Simulation summary

Pt (111), bare, reaction Ru(tmm)(CO)3 → C7H5O3Ru* + H* (by C-H scission; Ru(tmm)(CO)3 = tricarbonyl(trimethylenemethane)ruthenium) at a full inhibitor layer of acetic acid (bound by AcOH → C2H3O2* + ½ H2; 7.2 per nm²), A = 1.67 nm² per cell / optB88-vdW//r2SCAN+rVV10 (remark: not checked against measurements; a structure isn't fully relaxed; an inhibitor lifts off the surface, over an unknown barrier; from a constrained structure, not a true saddle; includes a rearrangement of the surface; other bonds change too; the inhibitors move aside, over an unknown barrier) / transition-state energy (relative to the separated reactants): 3.46 eV / activation barrier (from the adsorbed state): 3.91 eV / shift of the transition-state energy by the inhibitor (inhibited less uninhibited surface, each at its best site): 5.67 eV
a-Si3N4 slab terminated by NH2 (4.3 nm⁻²) and NH (4.3 nm⁻²), tricarbonyl(trimethylenemethane)ruthenium adsorbed on a full inhibitor layer of pinacolborane (bound by HBpin + H* → BC6H12O2* + H2; 1.7 per nm²), A = 1.16 nm² per cell / ωB97M-V//r2SCAN+rVV10 (remark: not checked against measurements; one patch of a glass that a learned potential made; the slab has a lower form) / molecular adsorption energy (negative if bound): -0.64 eV
amorphous HfO2 with 6.7 OH per nm², (cyclopentadienyl)tris(dimethylamido)zirconium adsorbed on a full inhibitor layer of butanethiol (bound by BuSH + OH* → C4H9S* + H2O; 3.3 per nm²), 1.19 nm² cell / optB88-vdW//r2SCAN+rVV10 (remark: not checked against measurements; one patch of a glass that a learned potential made) / molecular adsorption energy (negative if bound): -1.10 eV
ZnO(0001) (wurtzite, hydroxylated, bridging OH 5.6/nm²), reaction O-H* + Ru(EtCp)2 → O-Ru(EtCp)* + EtCpH (Ru(EtCp)2 = bis(ethylcyclopentadienyl)ruthenium), at a gas pressure of 10 Pa, in a 1.08 nm² simulation cell / transition-state theory on rev-vdW-DF2//r2SCAN+rVV10 (remark: this method missed its lab check on sticking probabilities; a higher saddle may lie on the way; the polar slab has an unscreened field) / log10 of the net rate per site in s⁻¹, ignoring competing reactions (150 °C): -12.7 / log10 of the net rate per site in s⁻¹, ignoring competing reactions (250 °C): -10.4 / log10 of the net rate per site in s⁻¹, ignoring competing reactions (350 °C): -9.0 / log10 of the net rate per site in s⁻¹, ignoring competing reactions (450 °C): -7.9
amorphous SiO2 with 4.1×10¹⁴ OH/cm², reaction O-H* + Ta(NtBu)(NMe2)3 → O-Ta(NHtBu)(NMe2)3* (Ta(NtBu)(NMe2)3 = (tert-butylimido)tris(dimethylamido)tantalum) at a full inhibitor layer of (dimethylamino)trimethylsilane (bound by SiMe3(NMe2) + H* → SiC3H9* + C2H7N; 2.8 per nm²), at a gas pressure of 10 Pa, in a 1.45 nm² simulation cell / transition-state theory on rev-vdW-DF2//r2SCAN+rVV10 (remark: not checked against measurements; one patch of a glass that a learned potential made; the product can fall back, so it assumes a further step that takes 1 s; the slab has a lower form; with estimated vibrations) / log10 of the net rate per site in s⁻¹, ignoring competing reactions (150 °C): -36.5 / log10 of the net rate per site in s⁻¹, ignoring competing reactions (250 °C): -32.8 / log10 of the net rate per site in s⁻¹, ignoring competing reactions (350 °C): -30.3
W (110), bare, reaction Hf(NEtMe)4 → Hf(NEtMe)3* + NEtMe* (Hf(NEtMe)4 = tetrakis(ethylmethylamido)hafnium) at a full inhibitor layer of aniline (bound by aniline → C6H6N* + ½ H2; 2.7 per nm²), at a gas pressure of 10 Pa, in a 1.48 nm² simulation cell / transition-state theory on optB88-vdW//r2SCAN+rVV10 (remark: not checked against measurements; from a constrained structure, not a true saddle; the inhibitors move aside, over an unknown barrier; with estimated vibrations) / log10 of the rate constant of the reaction from the adsorbed state in s⁻¹ (250 °C): -22.4
Cu (111), bare, reaction Ru(PhEt)(Et-chd) → Ru(Et-chd)* + PhEt* (Ru(PhEt)(Et-chd) = (1-ethyl-1,4-cyclohexadiene)(ethylbenzene)ruthenium), A = 1.48 nm² per cell / RPBE//r2SCAN+rVV10 (remark: not checked against measurements) / reaction energy (from the separated reactants to the adsorbed products): 0.94 eV
Ru (0001), bare, Si(NCO)4 adsorbed on a full inhibitor layer of (dimethylamino)trimethylsilane (bound by SiMe3(NMe2) → SiC5H14N* + ½ H2; 1.9 per nm²), less one molecule per cell,, A = 1.57 nm² per cell / optB88-vdW//r2SCAN+rVV10 (remark: not checked against measurements) / molecular adsorption energy (negative if bound): -3.31 eV
amorphous Al2O3 with 7.2×10¹⁴ OH/cm², reaction O-H* + SiCl4 → O-SiCl3* + HCl, at a gas pressure of 10 Pa, in a 1.11 nm² simulation cell / transition-state theory on optB88-vdW//r2SCAN+rVV10 (remark: r2SCAN+rVV10 missed its lab check on sticking probabilities; a lower path may exist; an adduct forms first, over the path's highest saddle; includes a surface proton's move; one patch of a glass that a learned potential made; other bonds change too; the slab has a lower form) / log10 of the rate constant of the reaction from the adsorbed state in s⁻¹ (250 °C): 11.2
bare TiN(100), reaction [C6H5N]H* + AlHMe2 → [C6H5N]AlHMe* + CH4 (AlHMe2 = hydridodimethylaluminium) at a full inhibitor layer of aniline (bound by aniline → C6H6N* + ½ H2; 4.5 per nm²), 1.78 nm² cell / r2SCAN+rVV10 / reacting H-C distance at the transition state: 1.46 Å / reacting Al-N distance at the transition state: 1.92 Å / reacting N-H distance at the transition state: 1.27 Å / reacting Al-C distance at the transition state: 2.77 Å
disordered RuO2/Ru(0001) with 3.8 OH nm⁻², a stand-in for ruthenium's native oxide, reaction O-H* + Mo(NtBu)2(NMe2)2 → O-Mo(NtBu)2(NMe2)* + HNMe2 (Mo(NtBu)2(NMe2)2 = bis(tert-butylimido)bis(dimethylamido)molybdenum), A = 1.57 nm² per cell / r2SCAN+rVV10 (remark: this method missed its lab check on barriers; a lower path may exist; one patch of a glass that a learned potential made) / transition-state energy (relative to the separated reactants): -2.76 eV
Cl-capped silicon (100)-(2×1) surface, one Cl on each atom of the dimers, reaction MoOCl4 → MoOCl4 (which only trades Cl with the surface, and is left with no bond to it), at a gas pressure of 10 Pa, in a 1.18 nm² simulation cell / transition-state theory on HSE06-D3(BJ)//r2SCAN+rVV10 (remark: r2SCAN+rVV10 missed its lab check on sticking probabilities; the saddle covers only part of the step) / Arrhenius activation energy of the reaction from the adsorbed state (250 °C): 1.08 eV / log10 of the rate constant of the reaction from the adsorbed state in s⁻¹ (250 °C): 1.3 / log10 of the forward rate per site in s⁻¹, ignoring the reverse reaction (250 °C): -6.8